Calculated properties

When N diffusion along the Σ3 (111)[1-10] symmetric tilt grain boundary in bcc Ta is calculated with DFT-r2SCAN (remark: this method missed its lab check), the activation energy including any defect formation (along [1-10]) is 2.45 eV, the activation energy including any defect formation (along [11-2]) is 2.45 eV, the activation energy in the easiest direction minus the bulk's is 0.90 eV and the activation energy in the easiest direction minus the bulk's, plus the segregation energy is 0.25 eV.
When Si on Hf's site next to Ta on Hf's site in HfZrO4 (Pc) (polar orthorhombic phase, Hf and Zr in alternate (001) planes, charge -1) is calculated with DFT-r2SCAN (remark: such values missed their lab check, which had only other elements), the initial-state Zr 3d binding-energy shift from the perfect crystal (one atom 2.8 Å from the defect's centre) is -0.03 eV, the initial-state Hf 4f binding-energy shift from the perfect crystal (one atom 4.3 Å from the defect's centre) is -0.50 eV, the initial-state Zr 3d binding-energy shift from the perfect crystal (one atom 5.2 Å from the defect's centre, the lower in value of 2 sorts there) is -0.37 eV and the initial-state Zr 3d binding-energy shift from the perfect crystal (one atom 5.2 Å from the defect's centre, the higher in value of 2 sorts there) is -0.26 eV.
We ran rev-vdW-DF2 on the band of the O-H stretch of OH bonded to Si (one mode per cell) at the reacting site after the step Si-O-H* + HfCl4 → Si-O-HfCl3* + HCl (earlier: SiCl4 binds at O-H and loses Cl as HCl, then H2O replaces the grafted group's Cl with OH, releasing HCl (three times)) on α-cristobalite SiO2(101) with 4.9 single silanols per nm² (1.6 nm² cell) (remark: not checked against measurements; the product may have lower forms) and found that its infrared intensity (per cell, field normal to the surface) is 37 km/mol.
We ran rev-vdW-DF2 on the reaction acac* → CH3C(O)CHC(CH2)O* + H* on Al/Cu-terminated η2-CuAl(001) (axes b < c < a) (acac: acetylacetonate) (remark: this method missed its lab check) and found that its activation barrier from the adsorbed reactant is 0.75 eV.
We ran PBE0-D3(BJ) on r2SCAN+rVV10 geometries on the reaction In-O + H2 → In-H + H-O of one molecule with one In-O bond in InGaZnO$_4$ glass (one reaction site selected for a low transition state, bond length 2.2 Å, 5 O on the attacked In, 2 Zn and 2 In on the leaving O, angles to that bond at O of 103°, 104° and 105°) (remark: barely checked against measurements; a learned potential made the glass; other bonds change too; probably about 0.2 eV too low, to judge by coupled cluster on molecules; the search is unsure in glasses with a metal; reducing the cations instead may be far more favourable; next to no barrier is left with zero-point energy) and found that its activation barrier (from the molecule's lowest state beside the bond) is 0.08 eV.
We ran DFT (LDA) on polar orthorhombic ZrO$_2$ (space group Pca2_1) with 6.25% of the cations replaced by Y and 6.25% by V (zero stress, single Zr$_{28}$Y$_2$V$_2$O$_{64}$ SQS, lowest-energy unconstrained switching path found, 32 f.u. reversed) (remark: not checked against measurements; the path passes a structure below both polar states; its saddle is one of uniform reversal) and found that its switching barrier is 3.6 meV per formula unit.
We ran DFT-HSE06 on B on Ga's site next to Cd on Ga's site in wurtzite GaN (P63mc) (charge 0, spin 1/2, about C1 symmetry, nucleus: Ga with 4 N at 1.94 to 2.00 Å, 3.28 Å from the atom with the most spin) (remark: the isotropic part lacks core polarization) and found that its principal ⁶⁹Ga hyperfine value (smallest in size) is -12.0 MHz, its principal ⁶⁹Ga hyperfine value (middle in size) is -13.2 MHz and its principal ⁶⁹Ga hyperfine value (largest in size) is -13.8 MHz.
We ran DFT-HSE06 on indium at the gallium position adjacent to lithium at the gallium position (In$_{\mathrm{Ga}}$–Li$_{\mathrm{Ga}}$) in β-gallium sesquioxide (charge -1, spin 1/2, on the Ga site with 4 O at a mean 1.84 Å and the Ga site with 6 O at a mean 2.00 Å, about C1 symmetry, nucleus: Li with 4 O at 1.83 to 2.00 Å, part of the defect, 2.0 Å from the atom with the most spin) and found that its principal ⁷Li hyperfine value (smallest in size) is 3.31 MHz, its principal ⁷Li hyperfine value (middle in size) is -5.52 MHz and its principal ⁷Li hyperfine value (largest in size) is -6.01 MHz.
We ran harmonic transition-state theory on rev-vdW-DF2 on O loss from MoO$_2$Cl$_2$* to give MoOCl$_2$* and O* on the Si-terminated (112) facet of tetragonal-phase MoSi$_2$ already carrying 5.6 I adatoms per nm² (simulation cell of 1.24 nm² in the surface plane) (remark: this method missed its lab check on clean surfaces' barriers; the surface itself rearranges; the layer rearranges into a higher form than its reference, and a lower one may exist; the search may have missed a lower arrangement of the layer; may be too fast, as any rise to the separated fragments isn't counted) and found that its log10 of the forward rate constant in s⁻¹ (200 °C) is 7.0, its log10 of the forward rate constant in s⁻¹ (300 °C) is 8.1, its log10 of the forward rate constant in s⁻¹ (400 °C) is 8.8 and its log10 of the reaction probability per collision from the gas (300 °C, if the layer doesn't block it) is 0.0.
We ran RPBE//rev-vdW-DF2 on the Langmuir–Hinshelwood step cyclo[CCH(O)CH$_2$CH$_2$CCHCH$_2$CH$_2$](a) + O(a) → cyclo[CCH(O)CH$_2$CH$_2$CCHCHCH$_2$](a) + OH(a) over Rh(100) (remark: not checked against measurements) and found that its reaction energy (each species adsorbed separately) is -0.61 eV.
We ran DD-PBE0 on HSE06 geometries on Sn on Hf's site next to Y on Hf's site in monoclinic HfO2 (P21/c) (charge 0, spin 1/2, about C1 symmetry, nucleus: Sn with 6 O at 2.00 to 2.13 Å, part of the defect, 2.71 Å from the atom with the most spin) and found that its net spin on the atom (in its Voronoi cell) is -0.006 electrons.
When arsenic at the germanium position adjacent to a germanium-site vacancy (As$_{\mathrm{Ge}}$–V$_{\mathrm{Ge}}$) in rutile germanium(IV) oxide (charge -2, spin 1/2, about C1 symmetry, nucleus: O with 2 Ge at 1.77 Å, 2.79 Å from the atom with the most spin) is calculated with DFT-HSE06, the principal ¹⁷O hyperfine value (smallest in size) is -4.14 MHz, the principal ¹⁷O hyperfine value (middle in size) is -4.24 MHz, the principal ¹⁷O hyperfine value (largest in size) is -14.1 MHz and the core-polarization part of the isotropic ¹⁷O hyperfine coupling is 2.44 MHz.
When an O atom (bonded to 3 Al at 1.77 to 1.85 Å; 3.2 Å from the defect's centre; 3.5 Å into the amorphous Al2O3 from the interface) at an O vacancy (charge +2; 1.2 Å into the amorphous Al2O3 from the interface) in a stack of amorphous Al$_2$O$_3$ on an amorphous InGa$_3$Zn$_2$O$_8$ substrate is calculated with PBEsol ΔSCF on HSE06 geometries (remark: atoms' shifts narrowly missed their lab check; one small model of the interface; includes a wider rearrangement of the stack; atoms move off their sites), the core-level O 1s binding-energy shift (relative to the mean line inside the amorphous Al2O3 without the defect) is 0.73 eV, the initial-state part of the O 1s shift (relative to the mean line inside the amorphous Al2O3 without the defect) is 0.72 eV and the final-state (screening) part of the O 1s shift (relative to the mean line inside the amorphous Al2O3 without the defect) is 0.01 eV.
We ran r2SCAN+rVV10 on the etch step (*Si)2(*SiH)Si• + HCl(g) → (*Si)2(*SiH)SiCl + H(g) (the dangling bond taking Cl from HCl) on Si(100)-2×1 with the dangling bond of every dimer atom saturated by one H (periodic slab with a lateral area of 1.18 nm²) (remark: this method missed its lab check on barriers; semilocal DFT tends to lower or remove radicals' barriers) and found that its activation barrier (from the adsorbed state) is 0.75 eV, its transition-state energy (relative to the separated reactants) is 0.52 eV, its reverse barrier (from the adsorbed products) is 0.23 eV and its overall barrier (largest rise from any state to a later one, desorption included) is 0.75 eV.
We ran HSE06 on r2SCAN geometries on an O atom (bonded to 4 Zn; 2.79 Å from the defect) at interstitial H (charge -1; as H on metal; nearest metals Zn at 1.6 Å, Zn at 1.9 Å, Zn at 2.1 Å, Zn at 3.0 Å and Zn at 3.1 Å) in amorphous InZnO_x (In/Zn = 1/5) (remark: such values missed their lab check; a learned potential made the glass; usually not the lowest form at this charge; the sign means little, as η is near 1) and found that its quadrupole coupling C_Q of ¹⁷O is 1.77 MHz.
When a Ge dangling bond with mixed back-bonding (two Si, one Ge) near SiO$_2$-covered relaxed Si$_{0.5}$Ge$_{0.5}$(001) (0.5 Å into the Si0.5Ge0.5 from interface 2, total charge -1, reaction: Ge-H + H in a bond of the channel → bare Ge + H2) is calculated with HISS (remark: one path at one site in one model; the bonds that change differ from those named; may include a change elsewhere in the stack; the same calculation in HSE06 missed its lab check), the forward barrier is 1.25 eV, the reverse barrier is 1.58 eV and the reaction energy (final less initial state) is -0.33 eV.
We ran r2SCAN+rVV10 on the reaction O(surface) + H2S(g) → S(surface) + H2O(g) on initially bare rutile TiO2(110), after replacing 7.8 O per nm² by S (lateral cell area of 1.15 nm²) (remark: not checked against measurements; sensitive to the slab's thickness) and found that its mean reaction energy (from zero up to this coverage) is 0.66 eV and its mean reaction energy (from 5.2 per nm² up to this coverage) is 0.68 eV.
We ran harmonic transition-state theory on RPBE//rev-vdW-DF2 on the reaction RuCp2* → Ru(cyclo[CCHCHCHCH])(Cp)* + H* on Ru(10-15) precovered with 8.9 NH per nm² (1.69 nm² cell) (remark: may be too fast, as any rise to the separated fragments isn't counted; the reactant is unbound in this method, so this means little) and found that its log10 of the forward rate constant in s⁻¹ (200 °C) is 4.1, its log10 of the forward rate constant in s⁻¹ (300 °C) is 5.6 and its log10 of the forward rate constant in s⁻¹ (400 °C) is 6.6.
When the reaction Ga(C2H5)2* → GaH(C2H5)* + C2H4(g) (β-hydride elimination; the group's β H atom goes to the Ga atom that bore the alkyl) at the two atoms of one dimer (Ge-Ga(C2H5)2 and Ge-H) on otherwise hydrogen-covered germanium (001)-(2×1) surface (2.56 nm² slab cell) is calculated with r2SCAN+rVV10, the zero-point correction to the activation barrier is -0.12 eV and the zero-point correction to the reaction energy (to the separated products) is -0.20 eV.
We ran PBE0-D3(BJ) on r2SCAN+rVV10 geometries on the reaction Mg-O + NH3 → Mg-NH2 + H-O of one molecule with one Mg-O bond in CaMgSi$_2$O$_6$ glass (at one 2.19 Å bond picked as typical, with the attacked Mg bonded to 6 O, and the leaving O to 1 Si, 2 Mg and 1 Ca at angles of 93°, 113° and 138° to the bond) (remark: not checked against measurements; a learned potential made the glass; other bonds change too; the search is unsure in glasses with a metal) and found that its energy of the molecule beside the bond before it reacts (relative to the free gas and the empty glass) is -0.39 eV.
We ran r2SCAN molecular dynamics on one impact of a neutral 35 eV Ar atom on Mo(110) with 0.5 ML O in threefold hollows, (2×1) (θ$_{in}$ = 0°, aimed 0.1 Å from the topmost atom, here O, along a line 0.10 Å from O 1.1 Å above the top and 1.65 Å from Mo in the top level, surface at 0 K) (remark: not checked against measurements; one trajectory, not a mean) and found that its number of the slab's bonds left broken (between the atoms that remain, after relaxing) is 4 and its number of new bonds in the slab (between the atoms that remain, after relaxing) is 6.
When an O atom (bonded to 2 In and 1 Ga; 3.88 Å from the defect) at an O vacancy holding two H (charge +2; as one H on metal and a hydroxyl; the missing O was bonded to 1 In and 2 Ga; nearest metals Ga at 1.8 Å, Ga at 2.0 Å, In at 2.6 Å, In at 3.3 Å and In at 3.3 Å) in amorphous InGaO_x (In/Ga = 2/1) is calculated with LAK on r2SCAN geometries (remark: such values missed their lab check; a learned potential made the glass; includes a lasting rearrangement of the glass), the quadrupole coupling C_Q of ¹⁷O is 5.49 MHz.
We ran r2SCAN with semicore states on an O atom (bonded to 4 In at 2.16 to 2.60 Å) in In$_2$O$_3$ in the amorphous phase (pristine structure from quench run 5) (remark: such values missed their lab check; a learned potential made the glass) and found that its quadrupole coupling C_Q of ¹⁷O is -2.55 MHz.
When (Sr, Sn)-codoped w-GaN with Sr on 8.33% and Sn on 8.33% of cation sites (zero stress, one Ga$_{40}$Sr$_4$Sn$_4$N$_{48}$ special quasirandom structure (SQS)) is calculated with DFT-HSE06 (remark: this method missed its lab check), the computed band gap (counting any defect levels) is 2.1 eV.
When oxygen vacancy near the HfO$_2$/Si(001) interface (6.5 Å into the amorphous HfO2 from interface 1, the upper (001) face of Si against HfO2, total charge 0, reaction: the O vacancy + H2 → 2 H on its cations) is calculated with r2SCAN+rVV10 (remark: one path at one site in one model; the H2 is bound to the site; a doubtful saddle; no saddle lies above both ends; not checked against measurements), the reverse barrier is 1.94 eV.
We ran r2SCAN+rVV10 on perovskite SrZrO$_3$ with 1 N and 1 F both substituting for O per 8 formula units (lowest-energy configuration found, zero stress, space group P1) (remark: not checked against measurements) and found that its effective coordination number of Zr is 5.9, its largest displacement of Zr from its ideal site is 0.15 Å, its largest displacement of O from its ideal site is 0.53 Å, its largest displacement of N from its ideal site is 0.49 Å and its largest displacement of F from its ideal site is 0.52 Å.
We ran harmonic transition-state theory on RPBE//rev-vdW-DF2 on HCOOH* dissociation into HCO* and OH* on Ir(111) with 2.9 preadsorbed CH$_2$CHCH$_2$ per nm² (simulation cell of 1.03 nm² in the surface plane) (remark: any barrier to entering the layer is left out) and found that its log10 of the reaction probability per collision from the gas (300 °C, if the layer doesn't block it) is -15.0.
We ran r2SCAN on HSE06 geometries on silver at the zinc position adjacent to magnesium at the zinc position (Ag$_{\mathrm{Zn}}$–Mg$_{\mathrm{Zn}}$) in wurtzite zinc monoxide (charge 0, spin 1/2, about C1 symmetry, nucleus: O with 3 Zn at 1.94 to 1.99 Å and 1 Ag at 2.08 Å, 2.08 Å from the atom with the most spin) and found that its quadrupole coupling eQVzz/h of ¹⁷O is -1.95 MHz and its net spin on the atom (in its Voronoi cell) is 0.154 electrons.
When the reaction O-H* + WCl6 → O-WCl5* + HCl (first ligand exchange) on hydroxylated α-Al$_2$O$_3$(0001) surface bearing 15.3 bridging OH per nm² (periodic cell with a 1.37 nm² cross section) is calculated with RPBE//r2SCAN+rVV10 (remark: not checked against measurements; other bonds change too), the reaction energy (from the separated reactants to the separated products) is -0.05 eV, the reaction energy (from the separated reactants to the adsorbed products, before desorption) is 0.17 eV and the desorption energy of the gaseous product is -0.23 eV.
When a single P atom adsorbed on monolayer hexagonal BN is calculated with r2SCAN+rVV10 (remark: not checked against measurements; functionals disagree on its spin), the adsorption energy from the free atom (negative if bound) is -0.134 eV.
When interstitial iodine (I$_{\mathrm{i}}$) in platinum (Pt) (Fm$\bar{3}$m) (ground-state site, I source: HI, by-product: H$_2$) is calculated with PBEsol on rescaled r2SCAN geometries (remark: not checked against measurements; run without spin, though r2SCAN would give the crystal moments; the small cell strains the interstitial, raising its energy), the solution energy (without zero-point energy) is 7.71 eV and the solution energy (with zero-point energy from r2SCAN) is 7.73 eV.
We ran DFT-r2SCAN on an O atom (bonded to 1 In and 3 Zn; 3.10 Å from the defect) at an O vacancy with one H 2.3 Å away (charge -1; as H on metal; the missing O was bonded to 1 In and 3 Zn; the metals nearest to the vacant site are In at 1.5 Å, Zn at 1.7 Å, Zn at 1.9 Å, Zn at 2.4 Å and Zn at 3.4 Å) in amorphous InZnO_x (In/Zn = 1/1) (remark: such values missed their lab check; a learned potential made the glass; it may ionize in a larger cell; metals trap two of the electrons, and in HSE06 such forms are almost never as stable as charge +1) and found that its quadrupole coupling C_Q of ¹⁷O is -2.36 MHz and its field-gradient asymmetry η is 0.67.